Simulation summary

Crystal; Symmetry; Theory; Remark; Mixing enthalpy with respect to I4mm BaHN and I4mm CaHN [meV per atom]
tetragonal CaBaH₂N₂; I4₁md; PBEsol+D3; doubtful: the cell and its end members may not have kept one structure; 67.54